substitutional C on an O site with added H near the amorphous SiO₂/amorphous InGaZnO₄ interface, 1.2 Å deep in a-SiO₂, measured from interface 1 / HISS (remark: one site in one model; one charge is only metastable; the passivant doesn't stay bonded at the defect; a nearby site is lower; a lower state of another sort isn't counted; includes a wider rearrangement of the stack; an unsure charge correction; its depth differs with its charge; the same calculation in HSE06 missed its lab check) / +3/+2 CTL referenced to the VBM of amorphous InGaZnO₄ 3.83 eV
near-interface Ga vacancy in an a-Al₂O₃/a-InGaZnO₄ stack, 2.2 Å deep in a-InGaZnO₄, measured from interface 1 / HSE (remark: one site in one model; the glass itself may hold the carrier; an unsure charge correction; this method missed its lab check) / -1/-3 CTL referenced to the VBM of amorphous InGaZnO₄ 1.91 eV